DFT results

Within r2SCAN+U, MnGeF6 (P21/c) is found to have a mean Bader basin volume (Mn) of 10.0 Å³, a mean Bader basin volume (Ge) of 5.4 Å³ and a mean Bader basin volume (F) of 14.6 Å³.
Y4SiN3 (P63/mmc) was studied in r2SCAN, where its mean Bader basin volume (Y) equals 13.9 Å³, its mean Bader basin volume (Si) equals 29.5 Å³ and its mean Bader basin volume (N) equals 16.4 Å³.